Compound, Space group, System, Theory, Remark, Result, measured
HfWTi2O8, Imm2, -2.4% uniaxial strain along [010], r2SCAN, -, maximum local spin moment 1.168 Bohr magnetons; total energy per atom referenced to zero strain 7.809 meV per atom; longitudinal stress in uniaxial tension (+) or compression (−) -9.152 GPa, -
SiC, P3m1, -, PET-OMat-S (machine-learned potential), doubtful: it includes the strain energy of another functional's geometry, formation enthalpy 0.5 eV atom⁻¹, "SiC (cubic, F-43m): formation enthalpy = -65 kJ/mol"
Co₂Ni₂GeSi₃, Pm, (100)-plane biaxial strain: -4.5%, PBEsol, -, distance from Si to its farthest first-shell neighbor 2.680 angstrom; out-of-plane strain normal to (100) 4.954 %, -
Al₃BP₂As₂, Pmm2, -, PBE, -, effective mass of electrons 0.35 mₑ, -
LiLa₄NiO₈, Cmmm, -, r2SCAN, -, maximum local spin moment 0.830 Bohr magnetons, -
LiBiO2, R-3m, -, PBE, -, theoretical VBM–CBM gap 1.2 eV, -
CaPbHfTiO6, Pm, at 12 GPa, r2SCAN, "doubtful: the cells may differ in a second way, such as a distortion that only some of them made, so their differences needn't come from the stated change", effective mass of electrons 0.77 mₑ, -
La2Ag4PbGa, R-3m, -, PET-MAD-S 1.6 (machine-learned potential), -, C11 58.37 GPa; C12 73.85 GPa; C13 50.23 GPa; C33 94.12 GPa; C44 -5.64 GPa, -